Computed values

Task: estimate the r2SCAN+rVV10 result for LaCrSe₃ (Pnma, orthorhombic).
Answer: ρ 6.34 g/cc, formation energy ΔEcp relative to the most competing phases -27 meV per atom and cohesive energy 4.84 eV atom⁻¹

Q: What does r²SCAN give for YZrTi₂Si₂ (P4/nmm, tetragonal)?
A: The E_f is -0.77 eV atom⁻¹.

Q: What does band alignment in G0W0 (on r2SCAN's bands) give for a (010)-oriented surface of ZnSbO₂Cl (Cmcm, orthorhombic)?
A: The IP (G0W0) is 9.30 eV and the EA (G0W0) is 4.76 eV.

Q: What does r²SCAN give for DyThAsS2 (Pnma)?
A: The compression modulus is 82 GPa.

Q: What does r2SCAN+rVV10 give for Al₂SeS₂ (R3̄m, rhombohedral)?
A: The magnetic moment is 0.00 μ_B/atom.

Q: What does r2SCAN+rVV10 give for SrHgP₂S₆ (P312, trigonal)?
A: The mean atomic volume is 24.9 A^3/atom.

Measurements on ZnV2O6 (C2) find a density of 4.38 g/cm³ (single crystal, X-ray density).
Q: What does r²SCAN give for brannerite-type ZnV₂O₆?
A: The ρ is 4.36 g/cc, the formation energy ΔEcp relative to the most competing phases is 4 meV per atom and the cohesive energy is 5.43 eV atom⁻¹.

Task: estimate the r²SCAN result for La₂BiO₄Cl (P4/mmm, tetragonal).
Answer: ρ 6.34 g/cc, formation energy ΔEcp relative to the most competing phases 199 meV per atom and cohesive energy 5.54 eV atom⁻¹